Computed values

## WC [P6̄m2], solute Os atoms, chemical-potential range limited by precipitation of the pure elements or by vacancies forming spontaneously, without other compounds as competing phases
PBEsol on r²SCAN geometries results
remark: the same calculation in r2SCAN missed its lab check
equilibrium activation energy of diffusion by W vacancies, from its most stable site (W-rich): 10.73 eV
equilibrium activation energy of diffusion by W vacancies, from its most stable site (C-rich): 10.24 eV

## amorphous oxide of Ga and Zn in the atomic ratio 5:1, Ga atom (with a share of the trapped electrons; neighbours O at 1.84, 1.92 and 1.98 Å; nearest metal Ga at 2.40 Å; 1.66 Å from the defect) at an O vacancy holding one H (charge -1; as H on metal; the missing O was bonded to 3 Ga; nearest metals Ga at 1.6 Å, Ga at 1.7 Å, Ga at 2.1 Å, Ga at 3.2 Å and Ga at 3.6 Å)
r²SCAN ΔSCF results
remark: not checked against measurements; a learned potential made the glass; metals trap two of the electrons; without the cell's charged background, about 0.2 eV higher per unit of positive charge
core-level Ga 2p binding-energy shift (relative to its element's mean in the defect-free film): -0.22 eV

## tetragonal SrTiO₃, silver-on-titanium substitution, total spin moment of 0 μB in the +1 charge state and 1 μB in the 0 charge state
DFT-r2SCAN results
remark: the same atoms are lower as another defect; one charge is never the lowest (negative U); depends on the cell's size; may include a distortion of the host itself; this method missed its lab check
transition level above valence band (+1/0): 0.57 eV
transition level below conduction band (+1/0): 1.74 eV

## an extra Ni atom in amorphous HfAl2O5, mean over cells' lowest sites
r²SCAN+rVV10 on r²SCAN geometries results
remark: not checked against measurements; a learned potential made the glass
transition level above valence band (+3/+2): 0.38 eV
transition level above valence band (+2/+1): 2.53 eV
transition level above valence band (+1/0): 3.14 eV
transition level above valence band (0/-1): 3.78 eV

## dissociation of adsorbed cyclo[C(CF₃)CHC(CF₃)OSiHO] into cyclo[C(CF₃)CHC(CF₃)OSiO]* and H* on Cu(111)
rev-vdW-DF2 results
Si-H distance in the transition state (breaking bond): 2.08 Å
magnitude of the transition state's imaginary frequency (rigid slab): 508 cm-1
net Bader charge on the adsorbate in the transition state: -0.13 e
zero-point correction to the forward barrier: -0.10 eV

## α-cristobalite SiO₂(101) with a single-silanol density of 4.9 nm⁻², band of the bend of OH bonded to Si (mixed with the Si-O stretch of OH bonded to Si; motion of the slab's own bonds; the higher in wavenumber of 2 such; one mode per cell) at the reacting site before the step O-MoOCl3* + H2O → O-MoOCl2(OH)* + HCl (earlier: MoOCl4 binds at O-H and loses Cl as HCl), 1.6 nm² supercell
r²SCAN+rVV10 results
remark: not checked against measurements
infrared intensity (per cell, field normal to the surface): 3.7 km/mol

## a single Zr adatom at a close-packed step of Pt(100)
r²SCAN+rVV10 results
remark: this method missed its lab check on metal adatoms; the adatom is metastable, as it's lower once it enters or rearranges the surface; the program warned about an electronic state
adsorption energy at the step's foot, from the free atom (negative if bound): -9.565 eV

## single Sr atom on freestanding h-BN monolayer with a 21.8° tilt grain boundary of pentagon-heptagon (5-7) pairs containing N-N bonds, where the adatom comes to rest after approaching the upper face
r²SCAN+rVV10 results
Bader charge of Sr: 1.55 e
Hirshfeld moment of Sr: 0.00 μB
net spin moment: 0.0 μB
shortest Sr-N distance: 2.25 Å
shortest Sr-B distance: 2.60 Å

## monoclinic HfO2 [P21/c], Mg on Hf's site next to a vacancy of O, on the O site with 3 Hf neighbours at a mean 2.08 Å, net spin 1 μB at charge +1 and 0 μB at charge 0
DFT-HSE06 results
remark: one charge is never the lowest (negative U); the host also self-traps holes; such energies were too low in their lab check
vertical photoionization energy (hole release from charge +1): 2.27 eV

## a-Ta₂O₅ functionalized with OH at 4.7 groups/nm², surface Ta atom (bonded to 5 O, and to O of the adsorbate; 1.9 Å below the adsorbate-free surface's top heavy atom) beside reacted acetic acid (split into C2H3O2 (on Ta) and H (on O)), surface coverage 0.79 nm⁻²
r²SCAN+rVV10 results
remark: one small patch, and a learned potential made the glass; the surface is metastable, as it has a lower form; other products may be lower
shortest bond length Ta-O: 1.90 Å
longest bond length Ta-O: 2.08 Å
bond length Ta-O (to the adsorbate): 2.06 Å

## TiSi₂ [Cmcm], V_Ti–Br complex, Br neighboring 8 Si, incl. Ti vacancy formation, μ_Br from HBr with H₂ as product, μ_Ti from pure Ti
r²SCAN+rVV10 on rescaled r²SCAN geometries results
remark: not checked against measurements
solution energy (without zero-point energy): 7.61 eV
solution energy (with zero-point energy from r2SCAN): 7.61 eV

## gas-phase formation of GeCl₂(OCH₃)₂ and HCl from GeCl₃OCH₃ and CH₃OH by protonolysis
r²SCAN-D4//ωB97X-D3(BJ) results
remark: the same calculation in ωB97M-V missed its lab check on activation energies
activation enthalpy at 298 K (from separated reactants, singlet path): 44.9 kJ/mol

## bulk crystalline NiF₂ [P42/mnm], etch reaction NiF2(s) + HNMe2(g) → NiF(NMe2)(g) + HF(g)
r²SCAN+rVV10 results
overall reaction energy per atom removed: 3.67 eV

## Cl on O's site in amorphous In-Ga-Zn oxide (In:Ga:Zn = 1:3:2), mean over sites
DD-PBE0 results
remark: a learned potential made the glass; not checked against measurements; a lower hop is often missed; one hop doesn't show how mobile it is
lowest single-hop barrier (charge +1, Cl moves to another place): 1.43 eV

## w-Al₀.₆₇Sc₀.₃₃N with 4.17% As on the anion sublattice, zero stress, single Al₃₂Sc₁₆N₄₆As₂ SQS, lowest-energy unconstrained switching path found, 48 f.u. reversed
DFT-PBEsol results
remark: not checked against measurements
switching barrier: 64.0 meV per formula unit

## a single Na adatom on Ge(100)-(2×1), with one H on each dimer atom
transition-state theory on PBEsol with r²SCAN+rVV10's prefactor results
remark: the same calculation in r2SCAN+rVV10 missed its lab check on barriers; it lies within the top layers, so is no ordinary adatom; only a scale, as the barrier is under 3 kT
rate per path of hopping in the easiest direction (25 °C): 4.2e+11 s⁻¹
rate per path of hopping in the easiest direction (100 °C): 6e+11 s⁻¹
rate per path of hopping in the easiest direction (250 °C): 8.9e+11 s⁻¹
rate per path of hopping in the easiest direction (400 °C): 1.1e+12 s⁻¹

## Ni2Si [Pnma], Br trapped at a vacancy of Ni, the lowest of the inequivalent Ni sites, Br next to 9 Ni and 1 Si, one Si atom moved from its own site to a site of Ni
DFT-r2SCAN results
remark: rough, from a coarse k-mesh
relaxation volume: 12.4 Å³

## Ge on Hf's site near the interface of monoclinic HfO2(001) on amorphous SiO2, 0.5 Å from interface 2 on the m-HfO₂ side, 7-fold O-coordinated site
DFT-r2SCAN results
remark: one site in one model; the same calculation in HSE06 missed its lab check
effective correlation energy U (charge -1): -0.64 eV

## hydroxylated wurtzite ZnO(0001) surface with 5.6 OH per nm² in bridge sites, surface Zn atom (bonded to 3 O, and to O of the adsorbate; 1.3 Å below the adsorbate-free surface's top heavy atom; one of 2 alike) beside intact adsorbed CO2, surface coverage 0.92 nm⁻²
r²SCAN ΔSCF on r²SCAN+rVV10 geometries results
remark: the slab has an unscreened polarization field; the slab's own field lowers the top's lines by roughly 0.2 eV against the substrate's; a bond of the surface opens
core-level Zn 2p3/2 binding-energy shift (relative to the substrate's own line): 0.12 eV
initial-state part of the Zn 2p3/2 shift (relative to the substrate's own line): -0.05 eV

## gaseous CoCp(CO)(NMe3), name: carbonyl(cyclopentadienyl)(trimethylamine)cobalt
G0W0@ωB97X-D3(BJ)//ωB97X-D3(BJ) results
remark: not checked against measurements; a ground state's spin is unsure
binding energy of occupied level 31 (counted from the highest, with levels of like energy grouped): 23.5 eV
binding energy of occupied level 32 (counted from the highest, with levels of like energy grouped): 26.2 eV
binding energy of occupied level 33 (counted from the highest, with levels of like energy grouped): 29.3 eV
binding energy of occupied level 34 (counted from the highest, with levels of like energy grouped): 33.9 eV

## decomposition of surface-bound Ru(CH₂CHCH₂)₂ to surface-bound Ru(CH₂CHCH₂)(CH₂CCH₂) and hydrogen adatom on Ru(0001)
harmonic transition-state theory on optB88-vdW//rev-vdW-DF2 results
remark: the same calculation in rev-vdW-DF2 missed its lab check on barriers
log10 of the forward rate constant in s⁻¹ (200 °C): 9.1
log10 of the forward rate constant in s⁻¹ (300 °C): 9.8
log10 of the forward rate constant in s⁻¹ (400 °C): 10.3
log10 of the backward rate constant in s⁻¹ (300 °C, per site at unit coverages): 6.0

## clean Co(0001) surface, C atom (in C2H5; bonded to 3 H and C) of the adsorbed product of the step ZnEt* → Zn* + Et* (earlier: ZnEt2 dissociates at its bond to Et), surface coverage 1.19 nm⁻²
r²SCAN on r²SCAN+rVV10 geometries results
remark: the product may have lower forms
Bader charge of C (ground state): -0.02 e
Bader charge of C (with the core hole, counting its charge): -1.11 e
adsorbate's gain of Bader electrons with the core hole (which overstates the charge transfer): 0.59

## Pd₂Al₃ [P3̄m1], unsupported 0.21-nm-thick nanosheet with (112̄0) faces, made, 1 monolayer
RPBE on rescaled r²SCAN geometries results
remark: this method missed its lab check on elements' work functions
work function: 4.25 eV

## hexagonal La₂O₃ [P3̄m1], vacancy-fluorine pair (Vac_O–F_O), charge -2, spin 3/2, on the O site with 6 La at a mean 2.73 Å and the O site with 4 La at a mean 2.39 Å, about Cs symmetry, nucleus: O with 4 La at 2.30 to 2.48 Å, 4.63 Å from the atom with the most spin
r²SCAN on HSE06 geometries results
remark: the ground state is unsure; in a test radical the isotropic part was over 25% off the all-electron value
isotropic ¹⁷O hyperfine coupling a: -2.55 MHz
axial ¹⁷O hyperfine coupling b (A∥ = a + 2b): 1.10 MHz

## CH₂C(CH)CH₂* → CH₂C(C)CH₂* + H* on η2-CuAl(001) (Al/Cu-terminated, axis convention b < c < a)
RPBE//rev-vdW-DF2 results
remark: not checked against measurements
reaction energy (each species adsorbed separately): 0.70 eV

## bare Ag(111) surface, ordered monolayer of the amine C10H6F17N (R-NH2 → RNH2*, R = 1H,1H,2H,2H-perfluorodecyl), molecular coverage 2.32 nm⁻², 1 per periodic cell
rev-vdW-DF2 results
remark: this kind of calculation missed its lab check; such tilts were far too large
tilt of the tails from the surface normal: 56 degrees

## amorphous oxide of In and Zn in the atomic ratio 2:1, In atom (bonded to 5 O; 3.96 Å from the defect) at interstitial H (charge -1; as H on metal; nearest metals Zn at 1.6 Å, Zn at 2.4 Å, In at 2.7 Å, In at 3.3 Å and In at 3.4 Å)
HSE06 on r²SCAN geometries results
remark: such values missed their lab check, which had only other elements; a learned potential made the glass; usually not the lowest form at this charge
quadrupole coupling C_Q of ¹¹⁵In: -244 MHz

## bare RuO2(110), ordered monolayer of the thiol C12H26S (R-SH → RS* + H*, R = dodecyl, H* on a surface anion), 5.1 molecules per nm², 2 per cell
optB88-vdW on rev-vdW-DF2 geometries results
remark: not checked against measurements; r2SCAN+rVV10's magnetism here may be an artefact; noisy by about 0.05 eV
work function of the uncoated surface: 5.75 eV

## 4H-SiC [P6₃mc], scandium-phosphorus pair (Sc_Si–P_Si), minimum-energy configuration at every charge state
DFT-HSE06 results
remark: not checked against measurements
change in formation energy at a hydrostatic volume change of -1.5% (charge 0): 151 meV
change in formation energy at a hydrostatic volume change of +1.5% (charge 0): -148 meV
change in formation energy at -2% biaxial strain in the (001) plane (charge 0): 466 meV
change in formation energy at +2% biaxial strain in the (001) plane (charge 0): -493 meV
change in formation energy at -1% strain under uniaxial stress along [100] in the most favourable orientation (charge 0): 78 meV
change in formation energy at +1% strain under uniaxial stress along [100] in the most favourable orientation (charge 0): -123 meV

## cubic Y₂O₃ [Ia3̄], vacancy-nitrogen pair (Vac_Y–N_O), charge +2, C1 symmetry, local vibrational mode: the 2nd highest of 3, an asymmetric O-N-O stretch
DFT-r2SCAN results
share of the mode's kinetic energy (on the defect's N): 0.63
share of the mode's kinetic energy (on an O 1.27 Å from the defect's N): 0.25
share of the mode's kinetic energy (on an O 1.26 Å from the defect's N): 0.11
angle of the motion from a ⟨110⟩ direction (for the defect's N): 6 degrees

## InGaZnO₄ (amorphous, surface OH: 6.9 nm⁻²), band of the W-O stretch of O bonded to Ga and W (mixed with the Ga-O stretch of O bonded to Ga and W; one mode per cell) at the reacting site after the step O-H* + WF6 → O-WF5* + HF, 1.2 nm² supercell
rev-vdW-DF2 results
remark: such values missed their lab check in r2SCAN+rVV10; one small patch, and a learned potential made the glass; the product may have lower forms
harmonic wavenumber: 837 cm-1

## hydroxylated α-Al₂O₃(0001) with 15.3 bridging OH/nm², reaction O-Co(C5H5)* + H2O → O-Co(OH)* + CpH (co-reactant's ligand exchange; following O-H* + CoCp2 → O-Co(C5H5)* + CpH; the grafted Co is bonded to one O and two OH of the surface), surface cell area 1.37 nm²
r²SCAN+rVV10 results
remark: the reference surface isn't in its lowest form; the reference surface relaxed to a lower form; the surface rearranged as it relaxed
length of the new Co-O bond in the product: 1.80 Å